DFT results

formula  system  method  remark  result
single Sn atom on free-standing monolayer 1H-WSe2 with one Se of the top layer substituted by O  transition state for permeation through the layer  r²SCAN+rVV10  -  height relative to the layer mid-plane (negative below) -0.96 Å; Bader partial charge of tin 0.70 e; Hirshfeld moment on Sn 0.00 μ_B; total spin magnetic moment 0 μ_B; shortest Sn–Se interatomic distance 2.40 Å; shortest Sn–W interatomic distance 2.52 Å
Fe single atom + V_S(top) in free-standing 1H-TaS2 monolayer  transition state for permeation through the layer  rev-vdW-DF2  -  height relative to the layer mid-plane (negative below) -0.31 Å; Bader partial charge of iron 0.28 e; Hirshfeld moment on Fe 1.46 μ_B; total spin magnetic moment 2.31 μ_B; shortest Fe–S interatomic distance 2.22 Å; shortest Fe–Ta interatomic distance 2.36 Å
Mo single atom + V_S(top) in free-standing 1H-TaS2 monolayer  at its energetically most favourable site  rev-vdW-DF2  -  height relative to the layer mid-plane (negative below) 1.36 Å; Bader partial charge of molybdenum 0.60 e; Hirshfeld moment on Mo 0.00 μ_B; total spin magnetic moment 0 μ_B; shortest Mo–S interatomic distance 2.37 Å; shortest Mo–Ta interatomic distance 2.57 Å
one O atom on free-standing monolayer h-BN with a single N vacancy  the relaxed defect's two sides differ, and one is called the upper, where it lands from below  r²SCAN+rVV10  -  height above the sheet's mid-plane -0.08 Å; AIM atomic charge q(O) -1.66 e; magnetic moment in the PAW sphere of O 0.03 μB; nearest-neighbor distance from guest O to sheet B 1.44 Å; largest atomic shift in the 2D host lattice 0.49 Å; net magnetic moment 1 μ_B
one Mn atom on substrate-free monolayer 1H-WS2 with a W-centred vacancy including three of its first-shell S atoms (cut from the top face)  landing site when arriving from above  r²SCAN+rVV10  this method missed its lab check  height relative to the layer mid-plane (negative below) -0.26 Å
lone bismuth atom on a free-standing one-layer 1T-SnS2 membrane with one missing S atom in the top face  transition state for permeation through the layer  r²SCAN+rVV10  -  height relative to the layer mid-plane (negative below) 1.55 Å; Bader partial charge of bismuth 0.35 e; Hirshfeld moment on Bi 0.38 μ_B; total spin magnetic moment 1 μ_B; shortest Bi–S interatomic distance 2.62 Å; shortest Bi–Sn interatomic distance 2.96 Å
one W atom on free-standing monolayer 1H-MoS2 with one S vacancy in the upper face, at 2% biaxial tension  at the transition state for passing through  r²SCAN+rVV10  -  height relative to the layer mid-plane (negative below) -0.21 Å; Bader partial charge of tungsten 1.11 e; Hirshfeld moment on W 0.05 μ_B; total spin magnetic moment 0 μ_B; shortest W–S interatomic distance 2.36 Å; shortest W–Mo interatomic distance 2.42 Å
one Pd atom on free-standing monolayer 1H-MoS2 with a vacancy of one Mo and three of its S neighbours (cut from the upper face)  where it lands from above  r²SCAN+rVV10  this method missed its lab check  height relative to the layer mid-plane (negative below) -0.34 Å
single Al atom on free-standing monolayer 1H-WSe2 with a single W vacancy  landing site when arriving from above  r²SCAN+rVV10  this method missed its lab check  height relative to the layer mid-plane (negative below) 0.00 Å
single Ni atom on free-standing monolayer 1H-MoTe2 with one Te of the top layer substituted by O  transition state for permeation through the layer  r²SCAN+rVV10  -  height relative to the layer mid-plane (negative below) 0.04 Å; Bader partial charge of nickel -0.09 e; Hirshfeld moment on Ni 0.00 μ_B; total spin magnetic moment 0 μ_B; shortest Ni–Mo interatomic distance 2.31 Å; shortest Ni–Te interatomic distance 2.62 Å
one lithium atom on an unsupported hexagonal BN monolayer with a 21.8° tilt boundary of five- and seven-membered rings, with B-B bonds  adsorption geometry, approach from the underside  r²SCAN+rVV10  this method missed its lab check  height relative to the layer mid-plane (negative below) -1.44 Å
one Ir atom on free-standing monolayer 1H-MoS2 with one S vacancy in the top face, under 2% biaxial tensile strain  landing site when arriving from above  r²SCAN+rVV10  this method missed its lab check  height relative to the layer mid-plane (negative below) 1.69 Å
one Au atom on free-standing monolayer 1H-MoS2 with one S vacancy in the top face, under 6% biaxial tensile strain  landing site when arriving from above  r²SCAN+rVV10  this method missed its lab check  height relative to the layer mid-plane (negative below) 1.71 Å
one Mo atom on a substrate-free InSe single layer with an isolated Se vacancy in the uppermost Se plane  landing site when arriving from above  r²SCAN+rVV10  this method missed its lab check  height relative to the layer mid-plane (negative below) 2.84 Å
one Cu atom on free-standing monolayer h-BN with a 21.8° tilt boundary of pentagons and heptagons, with B-B bonds  at the transition state for passing through  r²SCAN+rVV10  -  height relative to the layer mid-plane (negative below) 0.05 Å; Bader partial charge of copper 0.31 e; Hirshfeld moment on Cu 0.24 μ_B; total spin magnetic moment 1 μ_B; shortest Cu–N interatomic distance 1.79 Å; shortest Cu–B interatomic distance 1.90 Å
one Fe atom on a substrate-free GaS single layer with an isolated S vacancy in the uppermost S plane  transition state for permeation through the layer  r²SCAN+rVV10  -  height relative to the layer mid-plane (negative below) -1.28 Å; Bader partial charge of iron 0.50 e; Hirshfeld moment on Fe 2.29 μ_B; total spin magnetic moment 2 μ_B; shortest Fe–Ga interatomic distance 2.31 Å; shortest Fe–S interatomic distance 2.38 Å
Na single atom + V_Se(top) in free-standing 1H-WSe2 monolayer  transition state for permeation through the layer  r²SCAN+rVV10  -  height relative to the layer mid-plane (negative below) -1.04 Å; Bader partial charge of sodium 0.76 e; Hirshfeld moment on Na 0.01 μ_B; total spin magnetic moment 1 μ_B; shortest Na–Se interatomic distance 2.41 Å; shortest Na–W interatomic distance 2.61 Å
Y single atom + V_Se(top) in free-standing 1H-MoSe2 monolayer  landing site when arriving from above  r²SCAN+rVV10  this method missed its lab check  height relative to the layer mid-plane (negative below) 2.25 Å
Cs single atom + V_S(top) in free-standing 1H-TaS2 monolayer  transition state for permeation through the layer  rev-vdW-DF2  -  height relative to the layer mid-plane (negative below) -0.47 Å; Bader partial charge of cesium 0.65 e; Hirshfeld moment on Cs 0.00 μ_B; total spin magnetic moment 0 μ_B; shortest Cs–S interatomic distance 2.89 Å; shortest Cs–Ta interatomic distance 3.19 Å
one calcium atom on an unsupported hexagonal BN monolayer with a 21.8° tilt boundary of five- and seven-membered rings, with N-N bonds  transition state for permeation through the layer  r²SCAN+rVV10  -  height relative to the layer mid-plane (negative below) -0.14 Å; Bader partial charge of calcium 1.48 e; Hirshfeld moment on Ca 0.00 μ_B; total spin magnetic moment 0 μ_B; shortest Ca–N interatomic distance 2.08 Å; shortest Ca–B interatomic distance 2.42 Å
single Co atom on freestanding 1H-WS2 monolayer with two adjacent S vacancies in the top S layer  transition state for permeation through the layer  r²SCAN+rVV10  -  height relative to the layer mid-plane (negative below) 0.40 Å; Bader partial charge of cobalt 0.09 e; Hirshfeld moment on Co 1.17 μ_B; total spin magnetic moment 1 μ_B; shortest Co–S interatomic distance 2.18 Å; shortest Co–W interatomic distance 2.23 Å
lone molybdenum atom on a free-standing one-layer 1T-ZrS2 membrane with one missing S atom in the top face  adsorption geometry, approach from the underside  r²SCAN+rVV10  this method missed its lab check  height relative to the layer mid-plane (negative below) -1.92 Å
one Cr atom on free-standing monolayer 1T-PtSe2 with one Se vacancy in the upper face  where it lands from above  r²SCAN+rVV10  this method missed its lab check  height relative to the layer mid-plane (negative below) 1.28 Å
single Mo atom on free-standing monolayer 1H-WSe2 with one Se of the top layer substituted by O  adsorption geometry, approach from the underside  r²SCAN+rVV10  this method missed its lab check  height relative to the layer mid-plane (negative below) -3.78 Å